First-principles data

compound & space group & case & method & remark & result & expt. \\
\hline
GaAlNP & Pmm2 & +0.75% uniaxial strain along [100] & PBEsol & - & strain energy E_s 0.459 meV atom⁻¹; tension-positive uniaxial stress 1.364 GPa & - \\
cubic perovskite barium zirconate & - & started as Amm2 & PBE & - & density 6.042 g cm⁻³; mean nearest-neighbour distance 2.293 Å; cell length a 4.236 Å; shortest distance between zirconium and a neighbouring atom 2.118 Å & density = 6.26 g/cm³ (cubic, theoretical (X-ray) density), a = 4.19 Å \\
PbZrCO & P3m1 & - & LDA & doubtful: it includes the strain energy of another functional's geometry & ΔE_f -0.62 eV per atom & - \\
potassium iodide & - & 2D slab, on the lattice of TlI & PBEsol & without LO-TO splitting & highest Γ-point phonon frequency 118 cm^-1 & - \\
Pb3Ti2SnO9 & Cm & - & MACE-MPA-0 (machine-learned potential) & - & volume 13.6 Å³ per atom & - \\
La2PbS4 & I-42d & - & PBEsol & - & theoretical electronic band gap 2.10 eV & - \\
In₅P₃As₂ & Cm & -2.4% uniaxial strain along [010] & GFN1-xTB (tight binding) & - & volume 26.9 Å³ per atom & - \\
Li₂Ni₃Ga & R3̄m & -1% biaxial strain in the (10-10) plane & PET-OMat-S (machine-learned potential) & - & strain energy E_s 1.496 meV atom⁻¹; direction-averaged in-plane stress σ_ip (positive for tension) -1.855 GPa & - \\
HfTe2 & P-3m1 & -1.5% uniaxial strain along [1-100] & PBE+D3(BJ) & without LO-TO splitting & highest Γ-point phonon frequency 187 cm^-1 & - \\
LiC & P6̄m2 & - & MACE-MPA-0 (machine-learned potential) & doubtful: it relaxed to a cell whose proportions differ from the given one's by over 8% & total energy with respect to the Immm structure 1619 meV atom⁻¹ & - \\
zinc-blende ZnS & F-43m & +3% biaxial strain in the (001) plane & HSE06@PBE & - & theoretical electronic band gap 2.91 eV & unstrained ZnS (β, F-43m): band gap = 3.6 eV (0 K) \\
MoSeTe & P6₃mc & - & r2SCAN+rVV10 & - & volume 23.0 Å³ per atom & - \\